Task: estimate the rev-vdW-DF2 result for the fragmentation Ta(NH<sub>3</sub>)Cl<sub>3</sub>(a) → TaCl<sub>3</sub>(a) + NH<sub>3</sub>(a) on (10-11)-oriented ε-TaN with nitrogen termination.
Answer: Ta–N distance in the transition state, breaking bond 2.63 Å, modulus of the imaginary harmonic frequency of the transition structure on a rigid slab 202 cm⁻¹, net Bader charge of the adsorbate at the transition state -0.14 e and zero-point energy contribution to the forward activation barrier -0.04 eV